At the PBEsol on HSE06 geometries level, the N_{C}-V_{Si} associate in 4H-carborundum (space group P63mc) (4H polytype, charge 0, spin 3/2, on the hexagonal site of C and the quasi-cubic site of Si, about Cs symmetry, nucleus: C with 3 Si at 1.84 Å, with the most spin, mean of 3 alike) (remark: a state with opposed spins is lower; not HSE06's ground state) shows an isotropic ¹³C hyperfine coupling a of 27.9 MHz, an axial ¹³C hyperfine coupling b (A∥ = a + 2b) of 18.4 MHz and a net spin on the atom (in its Voronoi cell) of 0.663 electrons.